Calculated properties

## 1T'-Te₂W (P2₁/m), ultrathin sheet, 3-layer stack
rev-vdW-DF2 results
density of states within about 0.2 eV of the Fermi level: 0.191 states/eV per atom

## PtAgBi2 (P-3m1)
DFT-LDA results
density of states within about 0.2 eV of the Fermi level: 0.365 states/eV per atom
mean Fermi velocity: 7.456 10⁵ m/s

## ClHYZr (R3m)
r2SCAN meta-GGA results
density of states within about 0.2 eV of the Fermi level: 0.972 states/eV per atom
mean Fermi velocity: 1.613 10⁵ m/s

## TaRu5Si4 (P4/mmm), (110) surface, 4.1 Å film
SOGGA results
density of states within about 0.2 eV of the Fermi level: 0.862 states/eV per atom

## Ca2Pd2Bi (C2/c), (010) surface, 8.5 Å film
HSE06 hybrid DFT results
density of states within about 0.2 eV of the Fermi level: 0.260 states/eV per atom

## Sc2WBiO8 (Cmmm), (010) surface, 3.4 Å film
r2SCAN+rVV10 results
density of states within about 0.2 eV of the Fermi level: 0.079 states/eV per atom

## RuTa (Cmmm)
GGA-PBEsol results
density of states within about 0.2 eV of the Fermi level: 0.857 states/eV per atom
mean Fermi velocity: 4.538 10⁵ m/s

## PtSbSe (Pmn2₁), (010) facet, film 20.7 angstroms in thickness
HSEsol results
density of states within about 0.2 eV of the Fermi level: 0.393 states/eV per atom